first intermediate in the aqueous cleavage of the Si-N bond of SiF3-N(SiH3)2 (a cluster model of silicon nitride) by HF with acetic acid, 3 further explicit waters, etchant at 1 mol/L, its parts already together, associative path; at this point: adduct
functional: ωB97M-V/SMD//B3LYP-D4
Wiberg bond order between the central Si and the leaving N: 0.74
partial charge on the central Si from IAO population analysis: 2.00 e
IAO-derived partial atomic charge on the N being displaced: -1.34 e

gas-phase dissociation GaMe(OiPr) → GaMe + OiPr
functional: ωB97M-V//ωB97X-D3(BJ)
remark: not checked against measurements
bond dissociation energy (BDE) at 0 K: 2.27 eV